First-principles data

With SOGGA11, we obtain for rhombohedral Co3 Cu1 O8 Pd4 (R-3m) (remark: doubtful: it includes the strain energy of another functional's geometry) an energy of mixing from PdCoO2 and PdCuO2 in the R-3m structure of 2.653 meV/atom. With AM05, we obtain for monoclinic Co1 Cu1 O4 Pd2 (P2/m) (remark: doubtful: it includes the strain energy of another functional's geometry) an energy of mixing from PdCoO2 and PdCuO2 in the R-3m structure of -1.139 meV/atom.